First-principles data

According to HSEsol, FeCo₂Si (Fm3̄m) has a computed band-gap energy of 0.00 eV.